DFT results

We ran PBEsol on orthorhombic Ca3Ag2AuPSb2 in Amm2 (remark: doubtful: the cell and its end members may not have kept one structure) and found that its mixing enthalpy with respect to P-62m Ca3Ag3PSb2 and P-62m Ca3Au3PSb2 is -0.993 meV per atom.
We ran PET-OMat-S (machine-learned potential) on orthorhombic Ca3AgAu2PSb2 in Amm2 (remark: doubtful: the cell and its end members may not have kept one structure) and found that its mixing enthalpy with respect to P-62m Ca3Ag3PSb2 and P-62m Ca3Au3PSb2 is 0.496 meV per atom.